## clean TiN(100), MoCl5 adsorbed on a full inhibitor layer of butylsilane (bound by SiH3(nBu) → SiC4H11* + ½ H2; 5.6 per nm²), simulation cell cross-section 1.78 nm²
transition-state theory on r2SCAN+rVV10 results
remark: not checked against measurements; with estimated vibrations
log10 of the prefactor of molecular desorption in s⁻¹ at 400 °C: 16.8

## bare W-terminated WC(0001), MoO2Cl2 adsorbed on a full inhibitor layer of aniline (bound by aniline → C6H6N* + ½ H2; 3.4 per nm²), simulation cell cross-section 0.88 nm²
transition-state theory on r2SCAN+rVV10 results
remark: not checked against measurements; the layer has a lower form; with estimated vibrations
log10 of the prefactor of molecular desorption in s⁻¹ at 400 °C: 18.4

## amorphous TiO2 with 4.1 OH per nm², carrying the product of O-H* + Mo(NMe2)4 → O-Mo(NMe2)3* + HNMe2, H2 adsorbed, 1.46 nm² cell
transition-state theory on r2SCAN+rVV10 results
remark: not checked against measurements; one patch of a glass that a learned potential made; the precursor's own reaction is doubtful
log10 of the prefactor of molecular desorption in s⁻¹ at 250 °C: 12.4
base-10 logarithm of the rate constant for desorption of the intact molecule in s⁻¹ at 150 °C: 12.8
base-10 logarithm of the rate constant for desorption of the intact molecule in s⁻¹ at 250 °C: 12.8
base-10 logarithm of the rate constant for desorption of the intact molecule in s⁻¹ at 350 °C: 12.7
base-10 logarithm of the rate constant for desorption of the intact molecule in s⁻¹ at 450 °C: 12.6

## bare W(110), HfCl4 adsorbed on a full inhibitor layer of butanoic acid (bound by nPrCOOH → C4H7O* + O* + ½ H2; 4.0 per nm²), 1.48 nm² cell
transition-state theory on r2SCAN+rVV10 results
remark: not checked against measurements; with estimated vibrations
log10 of the prefactor of molecular desorption in s⁻¹ at 250 °C: 18.3